[DD-RSH-CAM] yttrium aluminum garnet (Y3Al5O12), Mg interstitial (remark: a lower state may be missing; a less sure level; the host's gap may be too wide; this method missed its lab check): (+1/+2) thermodynamic transition level above the valence band edge = 6.88 eV, (+1/+2) thermodynamic transition level below the conduction band edge = 1.20 eV, (0/+1) thermodynamic transition level above the valence band edge = 7.97 eV, (0/+1) thermodynamic transition level below the conduction band edge = 0.12 eV
[RPBE] single Ir adatom on the fcc Ir (111) surface, bulk-truncated surface, enlarged supercell with 150 sites (remark: the same calculation in r2SCAN missed its lab check): migration barrier = 0.37 eV
[PBEsol + harmonic transition-state theory on rescaled r²SCAN geometries and vibrations] nickel monoaluminide (NiAl) [Pm-3m], C interstitial migration (remark: not checked against measurements): log₁₀ D (D in m²/s) at 100 °C = -11.7, log₁₀ D (D in m²/s) at 400 °C = -9.5, log₁₀ D (D in m²/s) at 800 °C = -8.4, activation energy for diffusion from the Arrhenius slope at 400 °C = 0.37 eV, log10 of the diffusion pre-exponential factor D0 (m²/s) at 400 °C = -6.7
[r²SCAN+rVV10] isolated Al atom on a suspended pristine 1T-HfSe2 monolayer, at the highest point of the minimum-energy path through the sheet (remark: the spin state depends on the k-mesh): Hirshfeld magnetic moment of Al = 0.01 Bohr magnetons, N↑ − N↓ = 1 Bohr magnetons